Relaxed structures from a DFT study of these cases:
- N on Si's site with added H near the interface of SiO2 on Si(001) (model 2)
- N on Si's site near the interface of SiO2 on Si(001) (model 2)

They can include metastable forms and reference structures, such as a clean host or a free molecule. Learned potentials proposed many of the starting structures, and made any amorphous part.

A periodic cell (H6NO84Si166, charge -1), relaxed in r2SCAN:
257
Lattice="12.1738 0 0 0 12.1738 0 0.0833 -0.0539 29.9199" pbc="T T T"
H 12.094 8.201 0.064
Si 9.034 6.942 0.184
Si 4.095 5.25 0.639
Si 7.015 10.742 0.564
O 7.822 7.92 0.667
Si 0.91 0.414 0.835
O 8.587 5.562 0.906
H 3.507 1.231 1.122
Si 10.036 3.002 1.086
O 3.865 6.799 1.05
Si 11.13 7.754 1.084
O 2.024 11.425 1.144
Si 4.894 1.755 1.214
Si 12.173 4.089 1.222
Si 10.889 11.641 1.272
O 2.97 9.099 1.88
Si 7.298 8.831 1.95
Si 6.127 0.053 2.223
Si 8.714 4.591 2.224
Si 1.112 2.337 2.312
Si 4.724 3.762 2.351
Si 3.525 7.646 2.407
Si 9.897 1.149 2.487
Si 12.029 6.068 2.457
Si 10.968 9.648 2.471
Si 2.493 10.561 2.454
Si 6.719 4.274 3.532
Si 5.564 7.998 3.516
Si 7.908 0.66 3.647
Si 9.01 9.182 3.632
Si 4.331 11.495 3.623
Si 2.946 3.011 3.677
Si 1.776 6.674 3.697
Si 10.25 5.459 3.819
Si 0.617 10.218 3.83
Si 11.622 1.812 3.884
Si 6.108 6.123 4.904
Si 3.658 1.166 4.981
Si 7.286 2.48 4.996
Si 4.916 9.713 5.03
Si 8.47 10.99 5.029
Si 2.372 4.84 5.052
Si 9.619 7.346 5.054
Si 0.03 12.103 5.135
Si 10.945 3.656 5.163
Si 1.206 8.426 5.171
Si 4.269 5.478 6.318
Si 1.876 0.561 6.428
Si 5.467 1.828 6.361
Si 9.087 3.034 6.436
Si 7.835 6.702 6.414
Si 11.485 7.884 6.439
Si 3.08 9.092 6.421
Si 6.685 10.354 6.421
Si 10.318 11.537 6.412
Si 0.595 4.266 6.487
Si 4.859 3.657 7.728
Si 6.075 0.008 7.753
Si 9.719 1.192 7.771
Si 1.23 2.397 7.781
Si 8.475 4.873 7.776
Si 12.123 6.082 7.822
Si 3.665 7.269 7.763
Si 7.265 8.525 7.79
Si 10.923 9.726 7.79
Si 2.457 10.919 7.797
Si 7.904 0.578 9.124
Si 11.564 1.778 9.132
Si 3.046 3.035 9.131
Si 6.662 4.253 9.14
Si 1.812 6.706 9.129
Si 9.103 9.116 9.143
Si 0.59 10.334 9.146
Si 4.275 11.562 9.14
Si 10.297 5.458 9.161
Si 5.451 7.909 9.158
Si 3.64 1.194 10.506
Si 7.269 2.389 10.468
Si 10.93 3.603 10.474
Si 2.431 4.876 10.474
Si 6.082 6.094 10.515
Si 9.723 7.31 10.508
Si 1.203 8.52 10.519
Si 4.855 9.748 10.52
Si 8.509 10.939 10.51
Si 12.147 12.14 10.547
Si 9.097 2.967 11.814
Si 0.589 4.256 11.8
Si 1.829 0.551 11.893
Si 5.466 1.788 11.864
Si 4.249 5.486 11.861
Si 7.913 6.735 11.875
Si 11.539 7.915 11.886
Si 3.021 9.154 11.879
Si 6.691 10.352 11.871
Si 10.307 11.52 11.93
Si 1.23 2.443 13.138
Si 8.544 4.835 13.1
Si 4.9 3.644 13.187
Si 12.171 6.066 13.188
Si 3.677 7.341 13.208
Si 9.618 1.175 13.27
Si 7.337 8.585 13.266
Si 10.945 9.701 13.336
Si 2.375 10.896 13.347
Si 6.004 12.123 13.259
Si 11.569 1.779 14.436
Si 3.067 3.022 14.502
Si 6.747 4.342 14.491
Si 10.325 5.396 14.5
Si 1.833 6.713 14.503
Si 5.516 7.956 14.582
Si 7.728 0.608 14.696
Si 9.123 9.162 14.748
Si 4.237 11.43 14.694
Si 0.554 10.267 14.79
Si 3.495 1.137 15.842
Si 11.047 3.56 15.825
Si 2.704 4.961 15.774
Si 6.396 6.207 15.895
Si 9.461 7.092 15.902
Si 12.033 0.069 15.958
Si 7.282 2.622 15.955
Si 1.142 8.324 16.114
Si 4.835 9.602 16.149
Si 8.425 11.024 16.154
O 7.935 6.641 16.454
O 6.012 2.838 17.008
Si 0.795 4.343 16.965
Si 10.032 0.29 17.211
Si 9.323 2.604 17.168
Si 4.343 6.068 17.217
Si 1.683 0.692 17.267
Si 11.506 7.107 17.255
Si 3.24 8.236 17.363
Si 4.704 2.052 17.581
O 0.073 5.688 17.578
Si 6.685 10.171 17.562
H 2.147 11.682 18.049
O 3.531 2.95 18.307
Si 1.879 2.806 18.389
O 9.004 3.272 18.643
O 5.316 1.026 18.662
O 10.746 10.026 18.674
O 11.137 7.492 18.784
N 4.24 5.797 18.889
O 3.061 8.533 18.974
Si 5.89 11.757 19.09
Si 10.711 11.555 19.229
O 6.436 7.285 19.457
Si 7.223 8.686 19.458
Si 10.415 8.701 19.537
O 5.183 4.807 19.584
O 8.834 8.451 19.627
O 4.64 11.011 19.8
O 12.19 11.936 19.806
O 1.357 3.059 19.92
Si 9.285 3.161 20.235
O 7.069 12.036 20.163
Si 5.39 6.288 20.286
O 10.901 3.099 20.359
O 9.661 11.58 20.475
Si 3.033 8.189 20.571
H 6.8 9.454 20.649
O 8.686 1.802 20.846
O 2.462 12.127 20.838
O 11.183 8.87 20.944
Si 8.374 0.237 21.018
Si 0.186 2.933 21.032
O 1.524 7.713 20.97
O 8.585 4.361 21.061
O 4.238 7.225 21.065
Si 3.692 11.082 21.095
Si 0.875 0.043 21.16
O 3.148 9.601 21.374
O 6.379 5.798 21.6
O 0.406 1.484 21.717
Si 0.114 7.967 21.718
O 11.601 6.513 21.865
O 0.273 4.018 22.207
Si 7.408 4.707 22.157
O 0.598 11.142 22.305
O 4.596 11.536 22.35
H 8.152 12.09 22.427
O 6.679 3.304 22.611
Si 11.983 5.375 22.927
O 0.257 8.725 23.158
O 8.167 5.194 23.539
Si 0.067 10.285 23.543
O 4.982 1.55 23.665
Si 4.619 -0.007 23.823
O 1.066 5.911 23.774
O 10.697 10.727 23.793
Si 6.138 2.625 23.973
O 10.764 5.228 23.952
O 3.157 11.969 24.489
Si 9.358 4.777 24.555
O 9.505 3.167 24.725
O 7.303 1.836 24.802
O 8.199 10.612 24.797
O 5.714 11.46 24.77
O 5.49 3.769 24.909
O 5.559 6.385 24.901
O 0.945 10.596 24.881
O 3.204 5.202 24.951
O 6.268 8.908 24.976
Si 9.718 11.085 25.025
O 9.644 0.528 25.224
Si 1.632 5.43 25.187
Si 8.798 1.902 25.424
Si 4.728 5.088 25.394
Si 6.728 10.394 25.403
Si 2.372 11.023 25.525
O 0.947 4 25.593
Si 5.99 7.602 25.864
O 3.261 9.724 25.911
O 9.157 5.475 26.017
O 10.304 10.187 26.235
O 1.322 6.616 26.253
O 2.885 2.473 26.54
O 7.315 7.231 26.713
O 0.428 1.573 26.825
Si 1.351 2.932 26.751
O 4.794 7.886 26.919
O 2.141 11.78 26.934
O 8.73 2.207 27.012
O 4.73 5.104 27.018
O 6.715 10.498 27.041
H 3.6 2.668 27.156
Si 8.241 6.017 27.235
Si 3.702 9.001 27.3
O 12.011 8.511 27.507
Si 1.086 7.442 27.623
Si 11.119 9.883 27.581
Si 0.877 0.255 27.691
O 7.29 4.788 27.729
O 11.987 11.225 27.873
O 2.406 8.318 27.985
O 5.411 2.893 28.056
O 1.117 3.719 28.13
Si 5.747 4.489 28.093
O 5.506 0.273 28.271
O 4.422 10.04 28.328
Si 5.838 10.847 28.384
O 9.258 0.147 28.505
Si 8.851 1.716 28.529
O 9.107 6.587 28.494
O 0.887 6.294 28.771
O 9.992 9.785 28.771
Si 5.846 1.664 29.034
O 1.232 0.775 29.189
O 7.437 1.825 29.302
Si 1.28 4.792 29.303
O 9.857 2.643 29.393
O 5.445 5.13 29.541
Si 9.376 11.09 29.593
O 2.851 4.723 29.756

A periodic cell (H6NO84Si166, charge -1), relaxed in r2SCAN:
257
Lattice="12.1738 0 0 0 12.1738 0 0.0833 -0.0539 29.9199" pbc="T T T"
H 12.106 8.203 0.05
Si 9.029 6.932 0.163
Si 4.107 5.279 0.647
Si 7.005 10.738 0.58
O 7.833 7.917 0.672
Si 0.921 0.409 0.838
O 8.599 5.555 0.9
Si 10.032 3 1.088
O 3.955 6.836 1.064
Si 11.138 7.75 1.067
H 3.517 1.238 1.166
Si 4.906 1.762 1.234
Si 12.169 4.082 1.215
O 2.043 11.431 1.155
Si 10.894 11.639 1.273
O 3.008 9.116 1.891
Si 7.321 8.829 1.964
Si 6.143 0.06 2.243
Si 8.73 4.6 2.232
Si 1.129 2.342 2.308
Si 4.746 3.781 2.353
Si 12.051 6.072 2.446
Si 3.567 7.666 2.422
Si 9.918 1.152 2.497
Si 10.99 9.644 2.469
Si 2.517 10.573 2.468
Si 6.74 4.287 3.544
Si 5.596 8.015 3.544
Si 9.039 9.187 3.642
Si 4.351 11.508 3.646
Si 7.933 0.664 3.662
Si 2.966 3.027 3.68
Si 1.804 6.685 3.691
Si 10.278 5.47 3.821
Si 0.638 10.223 3.837
Si 11.647 1.82 3.891
Si 6.143 6.137 4.923
Si 3.687 1.188 4.995
Si 7.319 2.491 5.007
Si 8.507 10.996 5.046
Si 2.404 4.858 5.059
Si 9.657 7.355 5.069
Si 4.954 9.733 5.054
Si 0.061 12.114 5.148
Si 10.98 3.67 5.17
Si 1.243 8.436 5.179
Si 4.303 5.495 6.332
Si 1.908 0.58 6.445
Si 5.502 1.843 6.376
Si 9.124 3.048 6.447
Si 7.875 6.713 6.433
Si 3.116 9.108 6.439
Si 6.726 10.369 6.445
Si 10.355 11.546 6.436
Si 0.631 4.285 6.499
Si 11.527 7.896 6.457
Si 4.907 3.677 7.742
Si 6.117 0.027 7.774
Si 9.757 1.209 7.789
Si 1.27 2.422 7.799
Si 8.52 4.885 7.795
Si 12.169 6.099 7.846
Si 3.71 7.288 7.783
Si 7.309 8.538 7.812
Si 10.973 9.736 7.819
Si 2.505 10.942 7.817
Si 7.942 0.606 9.148
Si 11.603 1.803 9.149
Si 3.1 3.054 9.144
Si 6.708 4.273 9.164
Si 10.341 5.476 9.184
Si 1.864 6.721 9.152
Si 5.498 7.925 9.187
Si 9.147 9.127 9.17
Si 0.649 10.35 9.173
Si 4.325 11.579 9.172
Si 3.704 1.225 10.532
Si 7.311 2.417 10.506
Si 10.966 3.623 10.503
Si 2.503 4.893 10.495
Si 6.142 6.113 10.546
Si 9.766 7.32 10.542
Si 8.548 10.961 10.522
Si 0.029 -0.006 10.56
Si 1.282 8.538 10.552
Si 4.91 9.763 10.558
Si 0.655 4.258 11.797
Si 1.896 0.568 11.906
Si 5.513 1.831 11.922
Si 9.127 3.016 11.862
Si 4.32 5.499 11.9
Si 7.957 6.761 11.928
Si 11.603 7.939 11.891
Si 3.105 9.14 11.947
Si 6.748 10.372 11.908
Si 10.351 11.558 11.922
Si 1.296 2.456 13.156
Si 8.553 4.867 13.186
Si 0.093 6.079 13.161
Si 9.661 1.2 13.28
Si 4.969 3.691 13.274
Si 3.829 7.337 13.295
Si 7.398 8.622 13.323
Si 10.999 9.748 13.315
Si 6.057 12.148 13.292
Si 2.446 10.92 13.367
Si 11.625 1.785 14.431
Si 10.421 5.45 14.461
Si 1.929 6.702 14.494
Si 3.111 3.04 14.554
Si 7.776 0.65 14.726
Si 6.768 4.423 14.652
Si 5.68 7.903 14.732
Si 4.301 11.434 14.737
Si 9.213 9.226 14.757
Si 0.594 10.311 14.766
Si 11.057 3.586 15.757
Si 3.524 1.14 15.875
Si 2.614 4.926 15.86
Si 9.622 7.155 15.873
Si 12.05 0.085 15.979
Si 7.283 2.631 16.031
Si 1.203 8.347 16.016
Si 4.895 9.598 16.189
Si 8.485 11.081 16.177
Si 6.516 6.186 16.251
O 8.146 6.676 16.384
Si 0.715 4.323 17.009
O 6.046 2.744 17.144
Si 9.373 2.701 17.124
Si 4.244 6.112 17.137
Si 11.64 7.162 17.201
Si 10.064 0.368 17.256
Si 1.704 0.674 17.277
Si 3.196 8.269 17.333
O 0.067 5.702 17.645
Si 6.749 10.209 17.586
Si 4.679 2.023 17.661
O 6.591 5.835 17.975
H 2.16 11.675 18.077
Si 1.839 2.775 18.407
O 3.507 2.961 18.388
O 9.283 3.58 18.529
N 5.229 5.732 18.578
O 11.472 7.802 18.681
O 5.184 0.96 18.772
O 2.89 8.568 18.935
O 10.308 10.109 18.852
Si 5.852 11.713 19.156
O 8.9 7.986 19.343
Si 10.589 11.63 19.326
Si 10.377 8.634 19.484
Si 7.456 8.778 19.459
O 4.646 10.842 19.804
O 12.135 11.783 19.842
O 1.262 3.018 19.931
O 6.294 7.793 19.995
Si 9.271 3.213 20.097
Si 5.439 6.427 20.155
O 8.31 1.943 20.297
O 6.924 11.979 20.346
O 10.796 2.809 20.48
Si 2.891 8.091 20.484
H 7.673 9.732 20.561
O 9.621 11.9 20.611
O 3.941 6.853 20.693
O 2.438 11.874 20.823
Si 8.233 0.485 20.972
O 1.386 7.733 20.96
O 10.995 8.764 20.971
Si 0.131 2.786 21.067
O 8.629 4.358 21.051
Si 3.706 10.886 21.105
Si 0.865 12.055 21.165
O 6.239 5.509 21.284
O 3.279 9.363 21.413
O 0.486 1.35 21.725
Si 12.143 7.895 21.718
O 11.544 6.396 21.794
Si 7.36 4.605 22.051
O 0.163 3.892 22.232
O 0.568 10.993 22.318
H 8.114 0.519 22.433
O 4.567 11.402 22.365
O 6.674 3.202 22.557
Si 11.884 5.282 22.897
O 0.089 8.618 23.181
O 8.019 5.21 23.439
O 4.925 1.481 23.593
Si 12.156 10.191 23.566
O 0.956 5.84 23.747
O 10.635 10.707 23.803
Si 4.557 12.101 23.807
Si 6.06 2.571 23.925
O 10.629 5.202 23.887
O 3.078 11.914 24.444
Si 9.209 4.785 24.481
O 9.333 3.174 24.656
O 7.179 1.82 24.847
O 5.372 3.764 24.765
O 8.125 10.598 24.788
O 5.635 11.442 24.806
O 3.123 5.23 24.923
O 5.499 6.369 24.883
O 0.886 10.496 24.89
O 6.195 8.89 24.991
Si 9.642 11.086 25.019
O 9.551 0.534 25.182
Si 1.548 5.429 25.172
Si 4.65 5.068 25.345
Si 8.7 1.9 25.412
Si 6.663 10.375 25.419
Si 2.31 10.98 25.507
O 0.875 4.008 25.624
O 9.029 5.497 25.937
Si 5.91 7.579 25.87
O 3.222 9.706 25.916
O 1.243 6.647 26.202
O 10.227 10.214 26.248
O 2.862 2.477 26.407
Si 1.342 2.922 26.74
O 7.224 7.219 26.74
O 0.397 1.581 26.848
O 4.703 7.837 26.916
O 2.088 11.775 26.896
O 8.717 2.21 26.999
O 4.684 5.036 26.964
H 3.569 2.53 27.059
O 6.674 10.475 27.055
Si 8.169 6.002 27.217
Si 3.642 8.978 27.309
O 11.939 8.509 27.485
Si 1.013 7.438 27.596
Si 11.063 9.89 27.578
Si 0.844 0.246 27.69
O 7.24 4.748 27.69
O 11.95 11.22 27.865
O 5.363 2.85 28.041
O 2.33 8.312 27.981
O 1.234 3.684 28.145
Si 5.697 4.446 28.059
O 5.458 0.241 28.296
O 4.386 10.001 28.336
Si 5.8 10.817 28.406
O 9.249 0.153 28.507
Si 8.831 1.719 28.521
O 9.057 6.557 28.469
O 0.819 6.26 28.712
O 9.956 9.788 28.781
Si 5.815 1.641 29.039
O 1.236 0.745 29.183
O 7.408 1.815 29.275
Si 1.27 4.792 29.299
O 9.826 2.651 29.393
O 5.407 5.116 29.493
Si 9.357 11.101 29.605
O 2.817 4.815 29.814

A periodic cell (H6NO84Si166, net moment 1 μB), relaxed in r2SCAN:
257
Lattice="12.1738 0 0 0 12.1738 0 0.0833 -0.0539 29.9199" pbc="T T T"
H 12.094 8.197 0.069
Si 9.039 6.941 0.198
Si 4.095 5.242 0.641
Si 7.022 10.737 0.571
O 7.822 7.915 0.675
Si 0.907 0.412 0.84
O 8.59 5.557 0.91
O 3.855 6.79 1.05
H 3.502 1.225 1.122
Si 10.041 3 1.096
Si 11.133 7.752 1.092
O 2.022 11.422 1.141
Si 4.889 1.748 1.215
Si 12.176 4.087 1.228
Si 10.889 11.637 1.278
O 2.965 9.094 1.878
Si 7.297 8.827 1.955
Si 6.125 0.049 2.225
Si 8.713 4.588 2.228
Si 1.111 2.333 2.317
Si 4.722 3.755 2.353
Si 3.52 7.642 2.405
Si 9.896 1.146 2.492
Si 12.029 6.065 2.462
Si 10.967 9.645 2.477
Si 2.491 10.557 2.451
Si 6.716 4.271 3.532
Si 5.558 7.995 3.514
Si 7.904 0.659 3.648
Si 9.007 9.18 3.634
Si 4.327 11.491 3.621
Si 2.944 3.008 3.679
Si 1.774 6.673 3.7
Si 10.248 5.457 3.821
Si 0.616 10.217 3.831
Si 11.62 1.809 3.888
Si 6.102 6.121 4.9
Si 3.654 1.162 4.98
Si 7.281 2.478 4.996
Si 4.91 9.71 5.027
Si 8.465 10.988 5.028
Si 2.368 4.837 5.052
Si 9.615 7.344 5.054
Si 0.027 12.101 5.136
Si 10.941 3.654 5.163
Si 1.203 8.424 5.171
Si 4.264 5.477 6.315
Si 1.872 0.56 6.427
Si 5.462 1.827 6.358
Si 9.081 3.033 6.434
Si 7.828 6.701 6.409
Si 11.48 7.884 6.437
Si 3.075 9.092 6.419
Si 6.678 10.354 6.416
Si 10.312 11.535 6.409
Si 0.59 4.265 6.485
Si 6.069 0.007 7.748
Si 4.851 3.656 7.724
Si 9.713 1.189 7.767
Si 1.223 2.396 7.778
Si 8.466 4.872 7.77
Si 12.116 6.082 7.818
Si 3.658 7.268 7.758
Si 7.257 8.525 7.781
Si 10.916 9.725 7.787
Si 2.451 10.918 7.795
Si 7.897 0.577 9.119
Si 11.556 1.776 9.126
Si 3.038 3.036 9.127
Si 6.654 4.252 9.135
Si 1.804 6.707 9.122
Si 9.092 9.117 9.133
Si 0.582 10.335 9.141
Si 4.268 11.564 9.135
Si 10.287 5.459 9.153
Si 5.445 7.91 9.151
Si 3.631 1.195 10.5
Si 7.262 2.39 10.461
Si 10.917 3.603 10.463
Si 2.42 4.878 10.468
Si 6.075 6.095 10.506
Si 9.709 7.311 10.495
Si 1.193 8.519 10.511
Si 4.848 9.749 10.511
Si 8.501 10.938 10.502
Si 12.138 12.139 10.543
Si 9.089 2.967 11.808
Si 0.572 4.26 11.787
Si 4.241 5.489 11.849
Si 1.82 0.554 11.886
Si 5.46 1.788 11.855
Si 7.903 6.733 11.867
Si 11.52 7.922 11.871
Si 3.012 9.159 11.865
Si 6.683 10.353 11.863
Si 10.296 11.521 11.924
Si 1.208 2.448 13.124
Si 8.535 4.836 13.094
Si 4.894 3.647 13.173
Si 12.134 6.068 13.166
Si 3.664 7.346 13.193
Si 9.611 1.176 13.262
Si 7.334 8.586 13.254
Si 10.931 9.702 13.33
Si 2.365 10.896 13.336
Si 6.001 12.125 13.251
Si 11.557 1.781 14.433
Si 3.056 3.022 14.472
Si 6.744 4.325 14.485
Si 10.306 5.398 14.506
Si 1.794 6.74 14.459
Si 5.505 7.968 14.568
Si 7.723 0.61 14.689
Si 9.113 9.157 14.746
Si 4.228 11.435 14.677
Si 0.542 10.276 14.779
Si 2.615 4.963 15.707
Si 3.473 1.142 15.817
Si 11.022 3.555 15.825
Si 6.395 6.21 15.854
Si 9.442 7.091 15.912
Si 12.03 0.073 15.954
Si 7.279 2.613 15.961
Si 1.111 8.324 16.093
Si 4.834 9.615 16.14
Si 8.43 11.028 16.141
O 7.907 6.641 16.469
O 6.015 2.826 17.028
Si 0.763 4.33 16.968
Si 4.288 6.063 17.055
Si 10.034 0.281 17.208
Si 9.315 2.584 17.179
Si 1.68 0.696 17.265
Si 11.494 7.099 17.258
Si 3.215 8.262 17.32
Si 4.681 2.046 17.547
Si 6.68 10.213 17.55
O 0.058 5.681 17.581
H 2.154 11.687 18.043
O 3.537 2.974 18.288
Si 1.883 2.811 18.383
O 5.225 1.011 18.65
O 8.99 3.216 18.673
N 3.953 5.589 18.722
O 10.776 10.017 18.666
O 11.163 7.486 18.796
O 3.055 8.52 18.943
Si 5.886 11.788 19.088
Si 10.713 11.545 19.224
O 5.049 5.202 19.498
Si 10.429 8.697 19.529
Si 7.263 8.807 19.462
O 6.381 7.441 19.582
O 8.844 8.43 19.573
O 4.687 10.994 19.835
O 12.18 11.939 19.817
O 1.397 3.078 19.923
O 7.081 -0.007 20.11
Si 9.331 3.138 20.253
O 10.946 3.142 20.338
O 9.632 11.534 20.446
Si 5.505 6.428 20.502
Si 2.979 8.215 20.539
H 6.948 9.607 20.665
O 2.47 12.124 20.818
O 8.8 1.785 20.935
O 1.488 7.729 20.944
Si 8.386 0.233 21.017
Si 0.222 2.951 21.032
O 4.173 7.205 21.02
O 11.149 8.863 20.959
O 8.6 4.342 21.064
Si 3.7 11.088 21.101
Si 0.884 0.048 21.16
O 3.146 9.602 21.354
O 0.427 1.496 21.706
O 6.422 5.75 21.656
Si 0.09 7.972 21.731
O 11.6 6.511 21.89
O 0.309 4.029 22.211
Si 7.481 4.642 22.213
O 0.617 11.153 22.313
O 4.585 11.525 22.369
H 8.115 12.031 22.403
O 6.707 3.27 22.629
Si 12.012 5.375 22.947
O 0.265 8.737 23.157
O 8.215 5.168 23.569
Si 0.079 10.297 23.554
O 4.998 1.536 23.674
Si 4.625 -0.018 23.846
O 1.095 5.923 23.781
O 10.709 10.735 23.794
Si 6.154 2.599 24.003
O 10.801 5.206 23.979
O 3.165 11.971 24.513
Si 9.407 4.752 24.601
O 9.533 3.143 24.747
O 7.325 1.818 24.819
O 8.211 10.605 24.794
O 5.726 11.443 24.775
O 5.513 3.766 24.908
O 5.574 6.376 24.896
O 0.957 10.598 24.89
O 3.225 5.196 24.951
O 6.289 8.894 24.973
Si 9.731 11.071 25.038
Si 1.654 5.43 25.198
O 9.661 0.511 25.252
Si 4.745 5.08 25.405
Si 6.744 10.38 25.41
Si 8.818 1.883 25.452
Si 2.38 11.02 25.547
O 0.962 3.999 25.588
Si 6.006 7.591 25.867
O 3.269 9.719 25.921
O 9.189 5.459 26.048
O 10.316 10.156 26.233
O 1.344 6.613 26.264
O 2.901 2.5 26.536
O 7.334 7.213 26.708
O 0.441 1.57 26.819
Si 1.359 2.932 26.752
O 4.809 7.88 26.917
O 8.734 2.204 27.032
O 4.755 5.102 27.024
O 6.73 10.482 27.045
O 2.148 11.777 26.954
H 3.596 2.63 27.19
Si 8.257 6.008 27.256
Si 3.717 8.992 27.308
O 12.03 8.508 27.515
Si 1.102 7.437 27.636
Si 11.128 9.873 27.588
Si 0.876 0.255 27.697
O 7.306 4.78 27.745
O 11.985 11.225 27.865
O 2.425 8.309 27.997
O 5.425 2.886 28.062
O 1.11 3.717 28.128
Si 5.763 4.481 28.107
O 5.526 0.266 28.268
O 4.439 10.032 28.332
Si 5.854 10.84 28.39
O 9.261 0.139 28.512
Si 8.856 1.708 28.549
O 9.118 6.591 28.506
O 0.896 6.289 28.78
O 10 9.779 28.774
Si 5.855 1.655 29.042
O 1.222 0.778 29.195
O 7.443 1.82 29.322
Si 1.285 4.783 29.307
O 9.866 2.636 29.404
O 5.452 5.124 29.55
Si 9.382 11.082 29.6
O 2.858 4.707 29.749
